DFT results

Compound & Space group & Theory & Calculated band gap [eV] \\
\hline
Gd2SiI2 & P-3m1 & HSE06 & 0.40 \\
Y$_2$RhIrGa$_2$ & Pmc2$_1$ & r²SCAN & 0.00 \\